DFT results

According to at 800 nm, r2SCAN carried to HSE06's gap by Miller's rule, NaNO₂ (#44) (wavelength: 800) has a largest effective nonlinear optical coefficient d_eff under phase matching at 800 nm of 1.31 pm/V, a phase-matched second-harmonic figure of merit d_eff²/n³ at a fundamental wavelength of 800 nm of 0.59 pm²/V², a d_powder at 800 nm of 2.44 pm/V and a max. d_SHG (all polarizations parallel, λ = 800 nm) of 4.03 pm/V.